Calculated properties

We ran r2SCAN on KCrAlH6 (P-6m2) and found that its nearest neighbours (Cr–H) is 1.68 Å, its nearest neighbours (Al–H) is 1.81 Å and its nearest neighbours (K–H) is 2.77 Å.